Calculated properties

LDA predicts that PbBiFeTiO6 (Imm2, no. 44) ((100) plane strained biaxially by -0.5%) has a largest spin moment on one atom of 4.013 μB.
GGA-PBEsol gives TiNiSi4 (P2/c, no. 13) a lattice constant a of 5.733 Å, a lattice constant b of 4.550 Å, a lattice constant c of 6.023 Å, a density of 4.628 g/cm³, a mean distance to the nearest neighbour of 2.413 Å and a β of the conventional cell of 91.06 °.
SevenNet-l3i5 (machine-learned potential) gives TlBiSSe (P4/mmm, no. 123) a shear modulus (Hill average) of 15.32 GPa, a Young's modulus (Hill average) of 41.73 GPa, an elastic constant C11 of 64.57 GPa, an elastic constant C12 of 51.70 GPa, an elastic constant C13 of 28.71 GPa and an elastic constant C33 of 109.7 GPa.
PBE+D3(BJ) predicts that SiGe3O8 (Immm, no. 71) ((001) plane strained biaxially by -3%) has a volume of 8.8 Å³ per atom.
r²SCAN gives SnGeSi (Imm2, no. 44) (+3% uniaxial deformation along [100]) (remark: doubtful) a density of states within about 0.2 eV of the Fermi level of 0.029 states/eV per atom.
r²SCAN predicts that B2 lithium auride (remark: without LO-TO splitting) has a top optical phonon of 330 cm⁻¹.
GGA-PBEsol predicts that Na2PdC2 (P-3m1, no. 164) ((0001) plane strained biaxially by +2.4%) (remark: doubtful) has a mean electronic relative permittivity of 7.900 and a long-wavelength refractive index (mean over directions) of 2.811.
LDA predicts that Hg3S2Se (P3m1, no. 156) has a volume of 26.0 Å³ per atom.
SevenNet-l3i5 (machine-learned potential) predicts that orthorhombic tin(II) fluoride has an energy of formation of -2.32 eV per atom. In experiments on SnF2 (C2/c), the formation enthalpy is -648.5 kJ/mol (298.15 K).
GGA-PBEsol gives Al4PAs3 (Cm, no. 8) ((001) plane strained biaxially by -0.75%) a volume of 22.1 Å³ per atom.
rSCAN predicts that TlGaSeTe (C2, no. 5) has a mean electron mass of 0.23 electron masses.
r2SCAN+rVV10 gives Pb4Sb2S5Te2 (R-3m, no. 166) (-1.6% uniaxial deformation along [1-100]) a lattice constant a of 4.140 Å, a lattice constant c of 71.70 Å, a density of 6.896 g/cm³, a mean distance to the nearest neighbour of 2.944 Å, a shortest distance from Sb to its first shell of neighbours of 2.917 Å and a longest distance from Sb to its first shell of neighbours of 2.968 Å.